Calculated properties

1. glassy ZnSnO3, reaction Sn-O + NH3 → Sn-NH2 + H-O of one molecule with one Sn-O bond, at one representative 2.03 Å Sn–O bond, attacked Sn coordinated by 6 O, leaving O by 1 Zn and 2 Sn at 106° and 128° to that bond: PBE0-D3(BJ) on r²SCAN+rVV10 geometries (remark: a learned potential made the glass; a higher saddle may lie on the way) calculated E_g (Γ point, TS) 3.02 eV
2. Hf(HCl)(NH2)Cl adsorbed on HfN(100) exposing both Hf and N atoms: rev-vdW-DF2 (remark: some starts fell apart, so it may be short-lived) Hf–N bond distance in the adsorbate 2.17 angstrom, N–H bond distance in the adsorbate 1.03 angstrom